DFT results

Compound, System, Method, Remark, ²⁹Si isotropic hyperfine coupling constant [MHz], Anisotropic ²⁹Si hyperfine constant b (A∥ = a + 2b) [MHz]
diamond cubic silicon, "Ni(Si) center, charge -1, spin 1/2, about Cs symmetry, nucleus: Si with 1 Ni at 2.24 Å and 3 Si at 2.30 to 2.38 Å, 2.24 Å from the atom with the most spin", HSE06, not the lowest state that a search found; the ground state is unsure; the isotropic part lacks core polarization, 14.3, 1.14